Computed values

SnCdZnMgSe4 (space group I-4) / LDA / lowest zone-centre optic mode frequency (negative when imaginary): 33.72 cm-1
Al4Se4BrClI2 (space group P1) / r2SCAN+D3(BJ) / lowest zone-centre optic mode frequency (negative when imaginary): 37.61 cm-1
SrLaRh2N2 (space group P-4m2) / PBEsol / lowest zone-centre optic mode frequency (negative when imaginary): 82.85 cm-1
Ni5Zr (space group Cmmm), uniaxially strained by +0.8% along [010] / PET-OMAD-S (machine-learned potential) / lowest zone-centre optic mode frequency (negative when imaginary): 137.4 cm-1